compound  space group  case  method  remark  result
1T-HfSe2  -  -  r2SCAN+D3(BJ)  -  lowest ω_opt(Γ) (< 0 if imaginary) 104.7 1/cm
stannite-type ZnCu2SiS4  -  -  PBEsol  -  lowest ω_opt(Γ) (< 0 if imaginary) 82.33 1/cm; mean κ_lat (T = 300 K) 9.836 W/m-K; lattice thermal conductivity perpendicular to the c axis at 300 K 9.894 W/m-K; lattice thermal conductivity κ_L along c at 300 K 9.720 W/m-K; orientation-averaged phonon thermal conductivity at 300 K for isotopically pure material 9.976 W/m-K
ordered Mg1.5Zn0.5GeO4  R-3m  -  rigid-ion Morse (force field)  -  lowest ω_opt(Γ) (< 0 if imaginary) 165.7 1/cm
GaZn2V  P4/mmm  -  vdW-DF2  -  lowest ω_opt(Γ) (< 0 if imaginary) 120.4 1/cm
CdPSeS2  C2/m  -  PET-OMat-S+D3(BJ) (machine-learned potential)  -  lowest ω_opt(Γ) (< 0 if imaginary) 15.19 1/cm
CuYOSe  P4/nmm  external pressure of 7.5 GPa  N12  -  lowest ω_opt(Γ) (< 0 if imaginary) 94.36 1/cm; average electronic part of the relative permittivity 8.000; polarization-averaged long-wavelength refractive index 2.829; optical anisotropy Δn (n_e − n_o) -0.239
Sc2CrAuC  P4/mmm  at 4 GPa  HSE12s  -  lowest ω_opt(Γ) (< 0 if imaginary) 86.98 1/cm
RhLiTe2  P-3m1  -  PET-MAD-S 1.6 (machine-learned potential)  -  lowest ω_opt(Γ) (< 0 if imaginary) 133.6 1/cm
ZnCd2C3N6  C2/m  at 16 GPa  r²SCAN  -  lowest ω_opt(Γ) (< 0 if imaginary) 75.68 1/cm
ordered Zr0.5Ti0.5Te2  C2/m  -  rVV10  -  lowest ω_opt(Γ) (< 0 if imaginary) 46.94 1/cm
RbNbTe2  P-6m2  -  r²SCAN  -  lowest ω_opt(Γ) (< 0 if imaginary) 65.67 1/cm; mean κ_lat (T = 300 K) 3.614 W/m-K; lattice thermal conductivity perpendicular to the c axis at 300 K 4.229 W/m-K; lattice thermal conductivity κ_L along c at 300 K 2.382 W/m-K; orientation-averaged phonon thermal conductivity at 300 K for isotopically pure material 3.651 W/m-K
CrV2Nb3  Cmmm  (001) biaxial strain, ε = +2.4%  HSE06  -  lowest ω_opt(Γ) (< 0 if imaginary) 106.0 1/cm
CrCu2S4  P-42m  +2% equibiaxial strain in (001), other strain components zero  rVV10  -  lowest ω_opt(Γ) (< 0 if imaginary) 89.08 1/cm
Mg3Ba3AsP2H3  R3  -  PBEsol  -  lowest ω_opt(Γ) (< 0 if imaginary) 72.98 1/cm
Al2AsPSe8  C2  -  r2SCAN+D3(BJ)  doubtful: it relaxed to a cell whose proportions differ from the given one's by over 8%  lowest ω_opt(Γ) (< 0 if imaginary) 50.54 1/cm; average electronic part of the relative permittivity 6.024; polarization-averaged long-wavelength refractive index 2.454
Zr3InB4  Pmmm  -  HSE06  -  lowest ω_opt(Γ) (< 0 if imaginary) 123.7 1/cm